{"compound": "BaZrO3 (100) (distorted by relaxation)/Pd (100) interface", "method": "r2SCAN+rVV10", "remark": "this method missed its lab check", "film ε_∞,zz (z along the surface normal)": 4.52}
{"compound": "GaN/a-Al0.9Hf0.1O1.55 interface", "method": "dielectric-dependent PBE0", "remark": "a learned potential made the glass", "calculated E_g (insulator) [eV]": 7.106}
{"compound": "1L GeSe in contact with In (101)", "method": "r2SCAN+rVV10 with HSE06 band edges", "remark": "this method failed a lab check: a barrier's change between two contacts, against spectra", "electron Schottky barrier [eV]": 0.709, "hole Schottky barrier [eV]": 1.161}
{"compound": "P-3m1 La2O3(0001) on P21/c La2SiO5(100)", "method": "r2SCAN+rVV10 with HSE06 band edges", "barrier height for holes going from La2O3 to La2SiO5 [eV]": 0.73, "barrier height for electrons going from La2SiO5 to La2O3 [eV]": -0.23}
{"compound": "substitutional Si on the Al, Ga or In site at the In0.5Al0.5As/In0.5Ga0.5As(001) heterointerface", "system": "1.44 x 10^14 cm^-2", "method": "hybrid DFT (HSE06)", "ΔE_seg (In0.5Ga0.5As bulk → interface) [eV]": 0.02, "ΔE_seg (In0.5Al0.5As bulk → interface) [eV]": -0.20, "ΔE for solute transfer (bulk In0.5Ga0.5As → bulk In0.5Al0.5As) [eV]": 0.22}
{"compound": "Pm-3m Ti3AlC(100) on F-43m InAs(110)", "method": "r2SCAN+rVV10", "remark": "this method failed a lab check: work of separation", "interface separation energy [J/m²]": 1.83}
{"compound": "TaC (100)/Ge4As2Te7 (0001) interface", "method": "r2SCAN+rVV10", "minimum atom–atom distance between film and substrate [Å]": 2.98, "dipole potential step across the interface [eV]": -0.57}
{"compound": "Mg2Ge (110)/SnO2 (110)", "method": "r2SCAN+rVV10 with HSE06 band edges", "barrier height for holes going from Mg2Ge to SnO2 [eV]": 3.51, "barrier height for electrons going from SnO2 to Mg2Ge [eV]": 1.08}
{"compound": "Ge-doped NiSi(010)/Si(001) interface (Ge on Si site)", "system": "1.69 x 10^14 cm^-2", "method": "DFT (r2SCAN)", "remark": "an idealized interface; this method failed its lab check", "energy of the substitutional solute deep inside the Si region, relative to the primary interface site [eV]": 0.02, "E(Si site, 7th Si atomic layer) − E(main interface site) [eV]": 0.02, "site energy when replacing a host atom in the third silicon atomic layer, with the main interface site taken as zero [eV]": 0.00, "substitutional impurity energy in the second atomic plane of silicon, referenced to the principal interface site [eV]": 0.01, "total energy with the impurity replacing Si in the first atomic layer of Si minus that with it at the main interface site [eV]": 0.00, "relative energy (Si site in bulk-like NiSi vs. main interface site) [eV]": 0.46}
{"compound": "LaInO3 (001)/rhombohedral CuAlO2 (01-12) interface", "method": "r2SCAN+rVV10", "interface separation energy [J/m²]": 1.69, "minimum atom–atom distance between film and substrate [Å]": 1.84, "dipole potential step across the interface [eV]": -1.21}
{"compound": "Al (111)/LaAlO3 (11−20) (rhombohedral perovskite structure) interface", "method": "r2SCAN+rVV10", "remark": "this method failed its lab check", "work of interfacial separation per unit area [J/m²]": 1.19, "metal–substrate work of adhesion W_a (not exceeding 2σ_metal) [J/m²]": 1.19, "equilibrium contact angle [deg]": 81}
{"compound": "La3In on SiGe(110)", "method": "DFT (r2SCAN)", "interfacial energy γ [J/m²]": -1.48}